Simulation summary

- pristine Cu(110), MoCl5 adsorbed, supercell area of 1.08 nm²: transition-state theory on rev-vdW-DF2//r2SCAN+rVV10 (remark: this method missed its lab check on desorption) Arrhenius activation energy of molecular desorption (250 °C) 3.73 eV, log10 of the rate constant of molecular desorption in s⁻¹ (150 °C) -26.4, log10 of the rate constant of molecular desorption in s⁻¹ (250 °C) -17.9, log10 of the rate constant of molecular desorption in s⁻¹ (350 °C) -12.1, log10 of the rate constant of molecular desorption in s⁻¹ (450 °C) -8.0